DFT results

R3m phase of InGaZnO4 with tungsten impurities occupying 6.25% of the zinc lattice sites (7.7×10²⁰ per cm³), crystal with Ga and Zn in separate layers, periodic array of neutral dopants, at the undoped r2SCAN lattice, a competing form, site symmetry m / r²SCAN (remark: not checked against measurements) / energy relative to the preferred form with site symmetry 3m: 0.76 eV / mean nearest-neighbor distance of W: 1.991 Å / shortest nearest-neighbor distance of W: 1.819 Å / longest nearest-neighbor distance of W: 2.177 Å / displacement of W from the lattice site: 0.22 Å